DFT results

Within PBEsol ΔSCF on r2SCAN+rVV10 geometries, a surface Hf atom (bonded to 4 O and 2 F, and to O of the adsorbate; 0.9 Å below the adsorbate-free surface's top heavy atom) beside intact adsorbed MoO2Cl2 on fluorinated m-HfO2(001) with 7.6 bridging F/nm² (coverage 0.95 per nm²) (remark: its lab check passed, but had no case like this; one of several forms of this termination; the surface is metastable, as it has a lower form; partly dissociated, with a bond stretched by over 18%; its calibration, in a metal, may not carry over; less sure for a transition metal in a compound) is found to have a core-level Hf 4f7/2 binding energy (from the vacuum level of the adsorbate-free surface, calibrated to one measured line) of 22.24 eV.